First-principles data

We ran r2SCAN on TbPd2Si in No. 62 and found that its ρλ product along the least favorable axis is 50.7 ×10⁻¹⁶ Ω m². We ran r2SCAN on YTaO4 in No. 14 and found that its conduction-band effective mass normal to the (001) plane is 0.80 m₀, its b-axis electron effective mass is 2.8 m₀ and its conduction-band effective mass along a is 5.2 m₀. We ran r2SCAN on the 99Ru nuclear gamma resonance (NGR) spectrum of Y2MgRu in No. 62 and found that its ruthenium isomer shift referenced to metallic ruthenium is 0.30 mm/s, its Ru quadrupole interaction eQV_zz is -0.60 mm/s, its ruthenium electric field gradient (Vzz) is -7.80 ×10²¹ V/m² and its asymmetry parameter of the electric field gradient at Ru is 0.03. We ran r2SCAN on YZn5Ga2 in No. 71 and found that its Drude plasma frequency is 4.96 eV, its √⟨v_F²⟩ is 7.60 ×10⁵ m/s, its ρ·λ is 16.7 ×10⁻¹⁶ Ω m², its minimum unscreened plasma frequency is 4.63 eV, its max. plasma freq. is 5.52 eV and its resistivity–mean free path product along the best axis is 14.6 ×10⁻¹⁶ Ω m². We ran r2SCAN on HfCo4In in No. 216 and found that its mean Bader atomic volume of hafnium is 13.5 Å3, its mean Bader atomic volume of cobalt is 13.1 Å3 and its mean Bader atomic volume of indium is 17.0 Å3. We ran r2SCAN on HfZrMoPt in P4mm and found that its absorptive part of the interband relative permittivity at 0.5 eV is 54, its absorptive part of the interband relative permittivity at 0.75 eV is 51, its absorptive part of the interband relative permittivity at 1 eV is 39, its absorptive part of the interband relative permittivity at 1.25 eV is 33, its absorptive part of the interband relative permittivity at 1.5 eV is 30 and its absorptive part of the interband relative permittivity at 2 eV is 24. When SrAs2 in P21/c is calculated with r²SCAN+rVV10, the mean Bader atomic volume of strontium is 20.0 Å3 and the mean Bader atomic volume of arsenic is 30.8 Å3. We ran HSE06 on C6H4N2S3 in No. 9 and found that its calculated Eg^dir is 3.93 eV and its calculated SOC-corrected band gap is 3.91 eV. We ran r2SCAN on Ba6Au2In in No. 71 and found that its magnetization is 0.009 T and its electron spin polarisation at εF is -6 %. We ran r2SCAN on Sc2PtGe in No. 11 and found that its absorption cross section per unit volume of a small sphere in water from 400 to 700 nm is 18 μm²/μm³ and its absorption cross section per unit volume of a small sphere in water from 700 to 1350 nm is 4.3 μm²/μm³. We ran r²SCAN+rVV10 on La6BiP2Te3 in No. 12 and found that its electronic density of states at the Fermi level N(EF) is 0.38 per eV per atom. When La4RuPd2 in C2/m is calculated with r2SCAN, the single-crystal elastic constant C44 is 11.3 GPa, the single-crystal elastic constant C55 is 20.7 GPa, the single-crystal elastic constant C66 is 25.0 GPa, the single-crystal elastic constant C15 is -5.1 GPa, the single-crystal elastic constant C25 is 2.6 GPa and the single-crystal elastic constant C35 is 2.5 GPa. We ran r2SCAN on Ca6Pb2N in No. 225 and found that its absorptance averaged over the solar spectrum in the opaque limit is 57 %, its VLT (10 nm film) is 24 % and its ⟨ε2^inter⟩ (800–2500 nm) is 6.7. We ran r2SCAN on Sr3Ca2Al5Sn in No. 187 and found that its electronic density of states at the Fermi level N(EF) is 0.37 per eV per atom. When Y6Ni2Ir in No. 71 is calculated with r2SCAN, the mean atomic volume is 23.7 Å³ per atom. When Tl9CeTe6 in No. 87 is calculated with r²SCAN+rVV10, the calculated band gap is 0.64 eV. We ran r2SCAN on TaNiPd2 in No. 59 and found that its electronic density of states at the Fermi level N(EF) is 0.52 per eV per atom. When BaMg2GaSi in I4mm is calculated with r2SCAN, the ρλ product along the least favorable axis is 34.4 ×10⁻¹⁶ Ω m². We ran r²SCAN+rVV10 on K4Sm3TbTe8 in No. 166 and found that its energy offset between the first and second valence bands is 0.00 eV. We ran r2SCAN on Mg6Ir5Cu in No. 65 and found that its ρλ product along the least favorable axis is 13.7 ×10⁻¹⁶ Ω m². We ran r2SCAN on YIn in No. 63 and found that its yttrium electric field gradient (Vzz) is 1.64 ×10²¹ V/m², its asymmetry parameter of the electric field gradient at Y is 0.15, its indium electric field gradient (Vzz) is -6.23 ×10²¹ V/m², its asymmetry parameter of the electric field gradient at In is 0.89, its modulus of the indium nuclear quadrupole coupling e²Qq/h is 116 MHz and its highest ν_NQR(In) is 18.1 MHz. When Li6PbI8 in No. 225 is calculated with r²SCAN+rVV10, the average net Bader charge per Li atom is 0.91 e, the average net Bader charge per Pb atom is 0.96 e and the average net Bader charge per I atom is -0.81 e. When Y3MgC3 in No. 51 is calculated with r²SCAN+rVV10, the ⟨ε2^inter⟩ (800–2500 nm) is 22. When Ba2AgZn in No. 123 is calculated with r2SCAN, the electronic density of states at the Fermi level N(EF) is 0.96 per eV per atom. When Ca2Rh2Sb in No. 15 is calculated with r2SCAN, the density of states at the Fermi level with spin-orbit coupling is 0.26 per eV per atom. We ran r2SCAN on D022 NbPd3 and found that its width of the photon-energy range with hyperbolic dispersion is 0.00 eV and its ⟨ε2^inter⟩ (800–2500 nm) is 19. We ran r²SCAN+SOC on C6H13ClN2 in No. 36 and found that its spin splitting of the valence band is 7 meV and its magnitude of the conduction-band spin splitting is 0.00 meV. We ran r2SCAN on Mg3CuGa12 in No. 123 and found that its shear modulus G is 6.4 GPa, its Young's modulus E is 18.5 GPa, its Poisson's ratio is 0.45, its D_calc is 5.86 g cm⁻³, its bulk modulus is 61.6 GPa and its universal anisotropy factor AU is 8.7. When Cs2InAs in No. 38 is calculated with r²SCAN+rVV10 shifted to the HSE06 gap, the n(0) is 2.95, the clamped-ion dielectric permittivity ε(∞) is 8.70, the refractive index at a wavelength of 589 nm is 2.90, the long-wavelength birefringence is 0.594, the optical anisotropy Δn (589 nm) is 1.419 and the direct absorption edge (α = 1 μm⁻¹) is 0.67 eV. When Sr2CuTe2F2 in No. 115 is calculated with r2SCAN, the net magnetic moment μ is 0.00 μ_B/atom. When GeTe3 in Pmm2 is calculated with r²SCAN+rVV10, the mean Bader atomic volume of germanium is 23.2 Å3 and the mean Bader atomic volume of tellurium is 32.3 Å3. When ScCo4Ga3 in No. 123 is calculated with r2SCAN, the electronic density of states at the Fermi level N(EF) is 0.32 per eV per atom.